When CuIn3P2Se2 (P-4m2, No. 115) is calculated with PBEsol, the elastic stiffness coefficient c44 is 35.74 GPa, the ν (Hill average) is 0.319, the polycrystalline longitudinal sound velocity is 4.359 km s⁻¹, the shear sound speed (polycrystalline) is 2.245 km s⁻¹ and the Debye temperature from elastic wave velocities is 256.8 K.

We ran MACE-MPA-0 (machine-learned potential) on Ba2Ag (I4/mmm) and found that its elastic stiffness coefficient c44 is 8.54 GPa, its ν (Hill average) is 0.246, its polycrystalline longitudinal sound velocity is 2.420 km s⁻¹, its shear sound speed (polycrystalline) is 1.404 km s⁻¹ and its Debye temperature from elastic wave velocities is 130.3 K.